Simulation summary

CdF₆MnSr [P4₂nm]
functional: r2SCAN+U
minimum manganese–fluorine bond distance d_min: 2.12 angstrom
minimum cadmium–fluorine bond distance d_min: 2.23 angstrom
minimum strontium–fluorine bond distance d_min: 2.37 angstrom

GaInTe [P3m1]
functional: r2SCAN+rVV10
minimum gallium–tellurium bond distance d_min: 2.90 angstrom
minimum indium–gallium bond distance d_min: 2.96 angstrom

CrGaMg₁₄ [P-6m2]
functional: r²SCAN
minimum magnesium–gallium bond distance d_min: 3.07 angstrom
smallest magnesium–magnesium separation d_min: 3.07 angstrom
minimum magnesium–chromium bond distance d_min: 3.09 angstrom

N₃Na₃W [Cc]
functional: r²SCAN
minimum tungsten–nitrogen bond distance d_min: 1.81 angstrom
minimum sodium–nitrogen bond distance d_min: 2.34 angstrom

YPt2Ge [Pnma]
functional: r²SCAN
minimum platinum–germanium bond distance d_min: 2.51 angstrom
minimum yttrium–germanium bond distance d_min: 2.99 angstrom

Sc2GaBi [Cmcm]
functional: r²SCAN
smallest gallium–gallium separation d_min: 2.62 angstrom
minimum scandium–bismuth bond distance d_min: 2.92 angstrom

Ca3La5 [P4/mmm]
functional: r²SCAN
smallest lanthanum–lanthanum separation d_min: 3.72 angstrom
smallest calcium–calcium separation d_min: 3.80 angstrom

AgBaIn₂ [R3m]
functional: r²SCAN
minimum silver–indium bond distance d_min: 2.79 angstrom
minimum barium–silver bond distance d_min: 3.49 angstrom

FeTeS [Pmn21]
functional: r²SCAN
minimum iron–sulfur bond distance d_min: 2.26 angstrom
minimum iron–tellurium bond distance d_min: 2.48 angstrom

La₂Pd₄Pt₃ [Fmmm]
functional: r²SCAN
smallest platinum–platinum separation d_min: 2.65 angstrom
smallest palladium–palladium separation d_min: 2.67 angstrom
minimum lanthanum–palladium bond distance d_min: 3.08 angstrom

As₂LuNaO₇ [C2]
functional: r²SCAN
minimum arsenic–oxygen bond distance d_min: 1.66 angstrom
minimum lutetium–oxygen bond distance d_min: 2.17 angstrom
minimum sodium–oxygen bond distance d_min: 2.32 angstrom

Ni₅Si₃ [I4cm]
functional: r²SCAN
minimum nickel–silicon bond distance d_min: 2.28 angstrom

Al₄RhZn [I4₁/amd]
functional: r²SCAN
minimum rhodium–aluminum bond distance d_min: 2.51 angstrom
minimum zinc–aluminum bond distance d_min: 2.59 angstrom

ScInTe2 [R-3m]
functional: r2SCAN+rVV10
minimum scandium–tellurium bond distance d_min: 2.94 angstrom
minimum indium–tellurium bond distance d_min: 3.32 angstrom

SrCdB2O5 [C2/c]
functional: r²SCAN
minimum boron–oxygen bond distance d_min: 1.35 angstrom
minimum cadmium–oxygen bond distance d_min: 2.25 angstrom
minimum strontium–oxygen bond distance d_min: 2.50 angstrom

Al₅Ir₆Sc [Immm]
functional: r²SCAN
minimum iridium–aluminum bond distance d_min: 2.59 angstrom
minimum scandium–iridium bond distance d_min: 2.66 angstrom